Q: What does r2SCAN+rVV10 give for a Hf atom (bonded to 4 I, and to 2 O of the surface) of intact adsorbed HfI4 on clean m-ZrO2(-111) (surface concentration Γ = 0.75 nm⁻²)?
A: The minimum bond distance r_min(Hf–I) is 2.74 Å, the largest bonded Hf–I distance is 3.01 Å, the shortest adsorbate–surface Hf–O distance is 1.97 Å, the max. Hf-O bond length (adsorbate-substrate) is 2.10 Å and the vertical offset Δz from the highest non-H atom of the pre-adsorption surface is 1.4 Å.